{"formula": "ScZrAl", "sg": "I4mm, no. 107", "xc": "r²SCAN", "formation energy [eV/atom]": -0.32}
{"formula": "Y4SiSeS2", "sg": "P2/m, no. 10", "xc": "r²SCAN", "mean interband ε2 from 800 to 2500 nm": 6.9}